First-principles data

According to HSE, CsBSe3 (space group Cc) has a calculated bandgap of 2.6 eV.